Computed values

vdW-DF-C09 gives cubic Cu3AsSe4 [P-43m] (-1% uniaxial strain along [001]) an atomic volume of 21.7 Å^3/atom.
r2SCAN meta-GGA gives SnSbSe2 [P21/m] (-1% biaxial strain in the (001) plane) an atomic volume of 28.8 Å^3/atom.
SevenNet-l3i5 (machine-learned potential) gives Ba2CuO2F2 [I4/mmm] (at 8 GPa) an atomic volume of 15.2 Å^3/atom.
DFT (PBEsol) gives tetragonal Ba2Sc2O5 [P4/mmm] an atomic volume of 15.4 Å^3/atom.
MACE-MPA-0 (machine-learned potential) predicts that monoclinic CsGa5S8 [C2/m] (remark: doubtful: it relaxed to a cell whose proportions differ from the given one's by over 8%) has an atomic volume of 26.1 Å^3/atom.
MEAM (force field) predicts that orthorhombic MnFeNi2 [Pmmm] (+1.5% uniaxial strain along [001]) (remark: not the ground state) has an atomic volume of 11.7 Å^3/atom.
DFT (PBEsol) gives MgPbSe2 [P4/mmm] an atomic volume of 25.0 Å^3/atom.
r2SCAN meta-GGA gives triclinic Sr3PbCu2O6 [P-1] (P-1 order with 39% unlike pairs) an atomic volume of 14.6 Å^3/atom.